First-principles data

Task: estimate the r2SCAN+D3(BJ) result for Nb2S3Se in P3m1 (at 1.5 GPa).
Answer: lattice constant a 3.346 Å, lattice constant c 12.10 Å, density 5.112 g/cm³, mean distance to the nearest neighbour 2.483 Å and mean distance from the Nb site to its 6 nearest neighbours 2.495 Å

Q: What does MACE-MPA-0 (machine-learned potential) give for trigonal HfZr₃V₂N₆ in #164?
A: The shear modulus (Hill average) is 108.4 GPa, the Young's modulus (Hill average) is 280.5 GPa, the elastic constant C11 is 382.3 GPa, the elastic constant C12 is 115.1 GPa, the elastic constant C13 is 150.7 GPa and the elastic constant C33 is 453.0 GPa.